First-principles data

formula & symmetry & theory & remark & net magnetic moment μ [Bohr magnetons per atom] & experimental value \\
\hline
Li3Co4Ni3Ga8 & Cmmm, orthorhombic & r²SCAN & the magnetic order is undecided & 0.00 & - \\
InTaO & Pmma, orthorhombic & r²SCAN & - & 0.00 & - \\
W5RuCd & P4/nmm, tetragonal & r²SCAN & - & 0.00 & - \\
Mn3Ni14Be8Si3 & P4/mmm, tetragonal & r²SCAN & the magnetic order is undecided & 0.54 & - \\
LaMn2Ge2 & I4/mmm, tetragonal & r²SCAN & - & 0.00 & saturation moment per atom 0.62 μB (single crystal, 0 K, magnetization) \\
K18VAs5S24 & P-4, tetragonal & HSE06 & - & 0.00 & - \\
WFeSi & F-43m, cubic & PBEsol & - & 0.00 & - \\
chlorine azide & Pbcm, orthorhombic & HSE06+D3 & - & 0.00 & - \\
Al2NbVTe6 & P-1 & r²SCAN+rVV10 & the magnetic order is undecided & 0.00 & - \\
AlSi3N5 & Pna21, orthorhombic & r²SCAN & - & 0.00 & - \\
Zn5Fe5GaGeS16 & P1, triclinic & r²SCAN & - & 0.89 & - \\
TaCo3CuAs4 & P21/m, monoclinic & r²SCAN+rVV10 & the magnetic order is undecided & 0.00 & - \\
ScIr5PtSnB & Imm2, orthorhombic & r²SCAN & - & 0.00 & - \\
Sc4As2S3 & I4/mmm, tetragonal & r²SCAN+rVV10 & - & 0.00 & - \\
K2HgTe2 & I-42d, tetragonal & r²SCAN+rVV10 & - & 0.00 & - \\
Zn2Nb2Se5 & P3m1, trigonal & r²SCAN+rVV10 & the magnetic order is undecided & 0.00 & - \\
In4WO5 & P21/c, monoclinic & r²SCAN+rVV10 & - & 0.00 & - \\
Cu3VO6 & P-1, triclinic & r²SCAN+rVV10 & - & 0.00 & - \\
LuSc3O6 & Ia-3, cubic & r²SCAN & - & 0.00 & - \\
Mn2Sc2S5 & R3m, rhombohedral & r²SCAN+rVV10 & - & 0.00 & - \\
Zn3InGaN4 & Pm, monoclinic & r²SCAN & - & 0.00 & - \\
CrMoO3 & R3c, rhombohedral & r²SCAN & - & 0.00 & - \\
PtSn3O5 & P21/c, monoclinic & r²SCAN+rVV10 & - & 0.00 & - \\
NbWCo2 & R3m, rhombohedral & r²SCAN & the magnetic order is undecided & 0.00 & - \\
Sr3Y2Si3 & P63/mcm, hexagonal & r²SCAN & - & 0.00 & - \\
Au5Ge3F & P-62m, hexagonal & r²SCAN & - & 0.00 & - \\
TaFe2Rh & P4/nmm, tetragonal & r²SCAN & - & 1.29 & - \\
LuYVMnC3 & Cm, monoclinic & r²SCAN & - & 0.00 & - \\
Cu2GeO5 & Pm, monoclinic & r²SCAN & the magnetic order is undecided & 0.03 & - \\
silver(I) perrhenate & F-43m, cubic & r²SCAN & - & 0.00 & - \\
WBi & P3m1, trigonal & r²SCAN+rVV10 & - & 0.00 & - \\
CaSn2 & R-3m, rhombohedral & r²SCAN & - & 0.00 & - \\